First-principles data

Nd3AlS6 [Cmc21] / r2SCAN+rVV10 shifted to the HSE06 gap (remark: 4f levels left out) / direct absorption onset at α = 1 μm⁻¹: 3.19 eV / computed E_onset − Eg: 0.23 eV / direct absorption onset at α = 10 μm⁻¹: 3.65 eV / direct-transition absorption coefficient α(589 nm): 0.00 per μm / photovoltaic efficiency limit of a 0.5 μm film from direct optical transitions: 3.0 %
Mn2TiO6 [C2/m, monoclinic] / r2SCAN+U+rVV10 / EFG Vzz (Mn): 1.84 ×10²¹ V/m² / asymmetry parameter of the electric field gradient at Mn: 0.24 / Mn quadrupolar coupling constant CQ (absolute value): 14.7 MHz / position of the highest-frequency peak in the manganese NQR spectrum: 4.36 MHz / EFG Vzz (Ti): 5.89 ×10²¹ V/m² / asymmetry parameter of the electric field gradient at Ti: 0.13
Ba3CrO6 [Cmc21, orthorhombic] / r2SCAN / electron effective mass me* along the b direction: 15 mₑ / electron effective mass along the a axis: 18 mₑ / electron effective mass along c: 28 mₑ
Co3(AsO4)2 [I-4, tetragonal] / r2SCAN+U shifted to the HSE06 gap / refractive index perpendicular to the c axis at 589 nm: 1.97 / real part of the refractive index for E ∥ c at 589 nm: 1.91
LiNiCo2F8 [Cmmm, orthorhombic] / r2SCAN+U / Ni 3d partial density of states at the Fermi level per eV per Ni atom: 0.071 / Co 3d partial density of states at the Fermi level per eV per Co atom: 2.65 / F 2p partial density of states at the Fermi level per eV per F atom: 0.11
BaV7O9 [P4/mmm, tetragonal] / r2SCAN+U / V/N: 11.3 Å3/atom
ScHfFeCu [P4mm, tetragonal] / r2SCAN / ratio of absorption cross-section to particle volume for a small sphere suspended in water at wavelengths of 400 to 700 nm: 17 μm²/μm³ / ratio of absorption cross-section to particle volume for a small sphere suspended in water at wavelengths of 700 to 1350 nm: 7.8 μm²/μm³
Tl3CdMn2Cl9 [P-3m1, trigonal] / HSE06 / largest sphere-integrated Mn moment magnitude: 4.44 μ_B
Ca2MgSn9 [P4/mmm, tetragonal] / r2SCAN / Mg quadrupolar coupling constant CQ (absolute value): 0.331 MHz / position of the highest-frequency peak in the magnesium NQR spectrum: 0.099 MHz
Rb2Al2Si3O10 [Fdd2, orthorhombic] / r2SCAN / elastic tensor component C44: 20.4 GPa / elastic tensor component C55: 18.2 GPa / elastic tensor component C66: 40.2 GPa
Cu2MnAlTe4 [I-42m] / r2SCAN+rVV10 / μ0M: 0.21 T / spin polarisation P(EF): 96 %
Ba13Nb14O42 [P-1, triclinic] / r2SCAN / modulus of elasticity in shear: 102 GPa / Young's modulus (Y): 260 GPa / Poisson's ratio: 0.27 / ρ: 6.53 g cm⁻³ / incompressibility K: 187 GPa / universal anisotropy index A^U: 0.12
Sr5LaZn6 [Cmmm, orthorhombic] / r2SCAN / heat of formation: -0.20 eV atom⁻¹
ScVSn [P4/nmm, tetragonal] / r2SCAN / Sc 3d partial density of states at the Fermi level per eV per Sc atom: 0.92 / V 3d partial density of states at the Fermi level per eV per V atom: 1.26 / Sn 5s partial density of states at the Fermi level per eV per Sn atom: 0.009 / Sn 5p partial density of states at the Fermi level per eV per Sn atom: 0.18
C18H18Cl2N2O2 [P-1, triclinic] / r2SCAN+rVV10 shifted to the HSE06 gap / direct absorption onset at α = 1 μm⁻¹: 4.10 eV / computed E_onset − Eg: 0.34 eV / direct absorption onset at α = 10 μm⁻¹: 4.42 eV / direct-transition absorption coefficient α(589 nm): 0.00 per μm / photovoltaic efficiency limit of a 0.5 μm film from direct optical transitions: 0.0 %
YSc2Ni4Si4 [Immm] / r2SCAN / DOS(EF): 0.38 per eV per atom
PrPtF7 [P21/c, monoclinic] / r2SCAN / ⟨q_Bader⟩(Pr): 2.48 e / ⟨q_Bader⟩(Pt): 2.10 e / ⟨q_Bader⟩(F): -0.65 e
Ac4CoBr5 [Immm, orthorhombic] / r2SCAN+rVV10 / minimum Co–Ac interatomic distance: 2.89 Å / minimum Ac–Br interatomic distance: 3.18 Å
Mn2RhN [R-3m] / r2SCAN / EFG Vzz (N): -1.02 ×10²¹ V/m² / asymmetry parameter of the electric field gradient at N: 0.56 / N quadrupolar coupling constant CQ (absolute value): 0.504 MHz / position of the highest-frequency peak in the nitrogen NQR spectrum: 0.448 MHz
CsMn2PdBr8 [P-1, triclinic] / HSE06 / computed band gap: 1.29 eV
ZnGaAl2 [P4/mmm] / r2SCAN / minimum Ga–Al interatomic distance: 2.81 Å / minimum Zn–Al interatomic distance: 2.81 Å
LaAgAsO [P4/nmm, tetragonal] / r2SCAN / spectral position of the reflectivity minimum: 730 nm / dip reflectivity R_dip: 9 %
Fe2NbAl [P4/mmm, tetragonal] / r2SCAN / DOS(EF): 0.37 per eV per atom
CaLa2S2F4 [I4/mmm, tetragonal] / r2SCAN / modulus of elasticity in shear: 47.8 GPa / Young's modulus (Y): 123 GPa / Poisson's ratio: 0.28 / ρ: 4.90 g cm⁻³ / incompressibility K: 94.8 GPa / universal anisotropy index A^U: 0.10
MgIn4 [P4/mmm, tetragonal] / r2SCAN / R at λ = 450 nm: 90 % / R at λ = 550 nm: 91 % / R at λ = 633 nm: 91 % / R at λ = 650 nm: 91 %
Ba3Cu2 [P4/mbm] / r2SCAN / V/N: 36.5 Å3/atom
CsBaP3 [C2/m, monoclinic] / r2SCAN+rVV10 / number of 5p electrons per cesium atom in filled states: 5.9 / DOS-weighted average of E − E_VBM over occupied Cs 5p states: -9.83 eV / number of 5p electrons per barium atom in filled states: 6.0 / DOS-weighted average of E − E_VBM over occupied Ba 5p states: -13.66 eV / number of 3p electrons per phosphorus atom in filled states: 4.0 / DOS-weighted average of E − E_VBM over occupied P 3p states: -3.33 eV
CuSeO4 [Pnma, orthorhombic] / r2SCAN / mh* along b: 4.2 mₑ / hole eff. mass (c direction): 6.3 mₑ / hole mass along the a-axis: 16 mₑ
C10H5IO3 [P-1, triclinic] / r2SCAN+rVV10 shifted to the HSE06 gap / refractive index at 589 nm for light polarized at 4° to b: 1.65 / refractive index at 589 nm for light polarized at 27° to a: 2.12 / refractive index at 26° from [001] at a wavelength of 589 nm: 2.35
Mn2NbS6 [C2/m] / r2SCAN+rVV10 / manganese site moment: 2.78 μ_B / niobium site moment: -0.22 μ_B
CaRh2TeO6 [R3, rhombohedral] / r2SCAN / me* (DOS): 2.3 mₑ / Nc at 300 K: 8.7e+19 cm^-3 / energy difference between the first and second conduction bands: 0.00 eV / effective mass of holes: 3.6 mₑ / valence-band density-of-states effective mass: 13 mₑ / effective valence band density of states (300 K): 1.2e+21 cm^-3
Tl3SnV2F9 [P-3m1, trigonal] / r2SCAN+U / effective mass of electrons in the (001) plane: 1.1 mₑ / electron effective mass along c: 0.75 mₑ